Calculated properties

At the PBEsol ΔSCF on r²SCAN+rVV10 geometries level, a surface Ga atom (bonded to 3 N, and to Cl of the adsorbate; 0.1 Å below the adsorbate-free surface's top heavy atom; one of 2 alike) beside intact adsorbed TiCl4 on bare, unpassivated (10-10) GaN (θ = 1.01 nm⁻²) (remark: its lab check passed, but had no case like this; partly dissociated, with a bond stretched by over 18%) shows a Ga 2p3/2 relative binding energy (substrate line set to zero) of 0.90 eV.